formula & space group & method & net magnetic moment [μB/atom] \\
\hline
rhombohedral AlCuSbI & #160 & hybrid DFT (HSE06) & 0.0 \\
Ti3WRe & R3m & DFT (r2SCAN) & 0.1 \\
RaPbO3 & Pm-3m & DFT (r2SCAN) & 0.0 \\
cubic MoMgSr$_2$O$_6$ & - & DFT (r2SCAN) & 0.0 \\
Cd2SbI & I-42d & DFT (r2SCAN) & 0.0 \\
monoclinic Bi$_2$AgNaS$_4$ & #12 & DFT (r2SCAN) & 0.0 \\
monoclinic BiRbF$_4$ & #11 & rev-vdW-DF2 & 0.0 \\
trigonal PtNa$_2$Br$_6$ & #147 & r2SCAN+rVV10 & 0.0 \\
monoclinic Ca$_2$B$_2$O$_5$ & #14 & DFT (r2SCAN) & 0.0 \\
monoclinic In$_2$TlCl$_3$ & #12 & vdW-DF-cx & 0.0 \\
monoclinic CdGeP$_2$O$_8$ & #12 & DFT (r2SCAN) & 0.0 \\
Na2O & P42/mnm & DFT (r2SCAN) & 0.0 \\
monoclinic ZrThBr$_8$ & #5 & r2SCAN+rVV10 & 0.0 \\
CsCl-type MgRh & Pm-3m & DFT (PBEsol) & 0.0 \\
monoclinic NbCu$_2$OCl$_4$ & #12 & r2SCAN+D4 & 0.0 \\
monoclinic Th$_3$Si$_3$Br$_2$ & #12 & r2SCAN+rVV10 & 0.0 \\